Calculated properties

* gas-phase ion-pair formation e⁻ + MoCp(NH2) → Mo(NH2)⁺ + Cp⁻ + e⁻: r2SCAN-D4//ωB97X-D3(BJ) (remark: not checked against measurements) thermochemical onset at 0 K 8.68 eV
* dissociative ionization of gaseous SiCl3 into SiCl2 + Cl⁺ + 2 e⁻ by electron impact: r2SCAN-D4//ωB97X-D3(BJ) (remark: not checked against measurements) thermochemical onset at 0 K 16.17 eV
* gas-phase dissociative ionization e⁻ + SiMe3(NMe2) → SiMe2(NMe2)⁺ + CH3 + 2 e⁻: ωB97M-V//ωB97X-D3(BJ) (remark: not checked against measurements) thermochemical onset at 0 K 9.25 eV
* gas-phase ion-pair formation e⁻ + AlMe2Br → AlMeBr⁺ + CH3⁻ + e⁻: r2SCAN-D4//ωB97X-D3(BJ) (remark: not checked against measurements) thermochemical onset at 0 K 10.32 eV
* the gas-phase dissociative ionization e⁻ + GeH2F → GeH2 + F⁺ + 2 e⁻: ωB97M-V//ωB97X-D3(BJ) (remark: not checked against measurements) thermochemical onset at 0 K 21.57 eV
* electron-impact dissociative attachment of PF5 gas forming PF4 and F⁻: CCSD(T)//ωB97X-D3(BJ) (remark: not checked against measurements) thermochemical onset at 0 K 2.35 eV
* the gas-phase ion-pair formation e⁻ + WHCl4 → WHCl3⁺ + Cl⁻ + e⁻: PBE0-D3(BJ)//ωB97X-D3(BJ) (remark: not checked against measurements) thermochemical onset at 0 K 7.64 eV
* the gas-phase dissociative electron attachment e⁻ + SnH3(NHMe) → SnH2(NHMe)⁻ + H: PBE0-D3(BJ)//ωB97X-D3(BJ) (remark: not checked against measurements) thermochemical onset at 0 K 1.16 eV